DFT results

When Co3FeMn4 [P4/mmm, no. 123] is calculated with DFT (PBEsol), the heat of formation is 0.04 eV atom⁻¹. We ran DFT (r2SCAN) on InGa3Al2N6 [C222] (-2% biaxial strain in the (001) plane) and found that its atomic volume is 11.5 Å³ per atom.